First-principles data

When trigonal Cu₂ScAlO₄ in #164 is calculated with PBEsol (remark: doubtful), the hole eff. mass (directional harmonic avg.) is 1.295 m_0.
We ran PBE on HfZrGe2O8 in I-4 and found that its volume per atom is 11 Å^3/atom.
When RbHf2PCl6 in P4/mmm is calculated with PBEsol, the enthalpy of formation is -1.0 eV atom⁻¹.
When hexagonal MoAg in #187 is calculated with MACE-MPA-0 (machine-learned potential), the Hill-averaged shear modulus GH is 25.04 GPa, the Young's modulus (Voigt–Reuss–Hill average) is 71.20 GPa, the single-crystal elastic constant C11 is 198.4 GPa, the single-crystal elastic constant C12 is 185.0 GPa, the single-crystal elastic constant C13 is 86.28 GPa and the single-crystal elastic constant C33 is 260.6 GPa.